tetragonal Al6As5Sb [P-4m2, tetragonal] (at p = 1 GPa) was studied in r2SCANh, where its theoretical band gap equals 1.85 eV.
Within PET-OMat-S (machine-learned potential), BaSr3Li4Sb4 [C2/m] is found to have a volume of 29.3 Å³ per atom.
monoclinic Hf4AsPTe4 [C2/m, monoclinic] was studied in r²SCAN, where its density of states within about 0.4 eV of the Fermi level equals 0.308 states/eV per atom.
tetragonal HfZrInAl [P4mm, tetragonal] (at the lattice parameters of HfTiInAl) was studied in PBEsol, where its resistivity from phonons at 300 K (in the basal plane) equals 13.58 μΩ cm, its resistivity from phonons at 300 K (along c) equals 54.88 μΩ cm, its electron-phonon coupling constant λ equals 0.401 and its electrons' mean free path at 300 K equals 6.514 nm.
Within PBE0-1/3, GaGeTe [C2/m] (+2.25% uniaxial strain along [100], other dimensions held) is found to have a theoretical smallest direct gap of 1.506 eV.
Within HSEsol, tetragonal ordered GeAs0.25P0.75 [I4mm, tetragonal] (at p = 3 GPa) is found to have a volume of 17.3 Å³ per atom.
Within optB88-vdW, NaBaAgSnSe4 [I-4] (remark: doubtful: it includes the strain energy of another functional's geometry) is found to have a formation energy of -0.96 eV per atom.
Within AM05, rhombohedral MgCd5Te6 [R3, rhombohedral] is found to have a theoretical smallest direct gap of 1.068 eV.
Within PBEsol, tetragonal SrRhFeB2 [I-4m2, tetragonal] (remark: without LO-TO splitting) is found to have a highest zone-center phonon frequency of 669 cm⁻¹.
Within PET-OMAD-S (machine-learned potential), Ti2SiN [R-3m] is found to have an elastic constant C44 of 45.42 GPa, a Poisson's ratio (Hill average) of 0.336, a longitudinal speed of sound in a polycrystal of 7.562 km/s, a transverse speed of sound in a polycrystal of 3.759 km/s and an elastic Debye temperature of 546.4 K.
orthorhombic Ir2RhCo2 [Cmcm, orthorhombic] was studied in PBEsol, where its mean distance from Ir to its 12 nearest neighbours equals 2.606 Å.
Within rev-vdW-DF2, triclinic MoV4 [P-1, triclinic] is found to have a density of states within about 0.4 eV of the Fermi level of 1.345 states/eV per atom.
Within r²SCAN, LaFe2 [Fd-3m] is found to have a volume of 18.0 Å³ per atom.
Within optB88-vdW, tetragonal HfAg5 [P4/mmm, tetragonal] (ε_biax = +2% in the (001) plane, all other strains zero) is found to have a theoretical band gap of 0.00 eV.
Cd2SnSiP4 [I-4] (+2.4% biaxial strain in the (110) plane, other dimensions held) was studied in PBEsol, where its theoretical band gap equals 0.83 eV.
Within SOGGA, tetragonal Rb2SCl4IBr [I4mm, tetragonal] (remark: doubtful) is found to have a hole mass (harmonic mean over directions) of 1.135 m_e.
Within PBEsol, rhombohedral CdGaAsS [R3m, rhombohedral] is found to have a hole mass (harmonic mean over directions) of 0.096 m_e, a shear modulus (Hill average) of 29.40 GPa, a Young's modulus (Hill average) of 76.64 GPa, an elastic constant C11 of 108.6 GPa and an elastic constant C12 of 42.51 GPa.
Within HSE06, trigonal HgMg3Se3Te [P3m1, trigonal] (+2.4% (11-20) biaxial strain) (remark: without LO-TO splitting) is found to have a highest zone-center phonon frequency of 287 cm⁻¹.
Ti2NbZn [I4/mmm] was studied in PBEsol, where its elastic Debye temperature equals 363.7 K.
monoclinic Zr2AlC [C2/m, monoclinic] was studied in BEEF-vdW, where its theoretical band gap equals 0.00 eV.
Within rev-vdW-DF2, orthorhombic La2Ir2Ag [Immm, orthorhombic] (remark: doubtful: it includes the strain energy of another functional's geometry) is found to have a formation energy of -0.57 eV per atom.
Within vdW-DF3-opt2, tetragonal CsRbInGaO4 [I-4, tetragonal] is found to have a theoretical band gap of 2.30 eV.
Within PBEsol, HfGeN2O [I4mm] (remark: doubtful: the gap is so narrow that the bands may be crossed or inverted) is found to have a theoretical smallest direct gap of 0.889 eV.
Within HSE06, ZrTiNbN3 [Imm2] is found to have a volume of 10.6 Å³ per atom.
Within PBEsol, tetragonal In5NP4 [I-4, tetragonal] is found to have a volume of 23.0 Å³ per atom.
Within r²SCAN, Na2Li2SnO4 [C2/m] (remark: without LO-TO splitting) is found to have a highest zone-center phonon frequency of 606 cm⁻¹.
Within PBEsol, trigonal BGa3P3Sb [P3m1, trigonal] is found to have a density of states within about 0.2 eV of the Fermi level of 0.181 states/eV per atom, a shear modulus (Hill average) of 35.88 GPa, a Young's modulus (Hill average) of 93.61 GPa, an elastic constant C11 of 115.3 GPa, an elastic constant C12 of 63.77 GPa and an elastic constant C13 of 43.73 GPa.
rhombohedral NaRhF6 [R-3, rhombohedral] was studied in PBEsol (remark: doubtful: two programs disagree under PBEsol), where its lowest optical phonon at the zone centre (negative if imaginary) equals 60.68 cm⁻¹.
Within r²SCAN, tetragonal HgPbSe2 [P-4m2, tetragonal] (+3% (110) biaxial strain) is found to have a theoretical band gap of 0.30 eV.
Within PBEsol, tetragonal TaVMn4Ga2 [I4/mmm, tetragonal] (remark: doubtful) is found to have a formation energy of -0.22 eV per atom.
Within PET-OMAD-S (machine-learned potential), tetragonal ordered Na2Se0.5S0.5 [P4/mmm, tetragonal] is found to have a volume of 24.5 Å³ per atom.
Within MS2, cubic LaYInAl [F-43m, cubic] (at the lattice parameters of LaYInZn) is found to have a theoretical band gap of 0.00 eV.